At the rev-vdW-DF2 level, Rh(C2H4)2(acac) adsorbed on Rh(211) precovered with 1.7 acac per nm² (1.78 nm² cell, acac: acetylacetonate) shows a d_min(Rh_ads-Rh_surf) of 3.12 angstrom, a smallest bond length between C of the adsorbate and Rh of the surface of 2.15 angstrom, a smallest bond length between O of the adsorbate and Rh of the surface of 2.15 angstrom, a longest rhodium-carbon bond length in the adsorbate of 2.13 angstrom, a max. C-C bond length (adsorbate) of 1.51 angstrom and a longest rhodium-oxygen bond length in the adsorbate of 2.09 angstrom.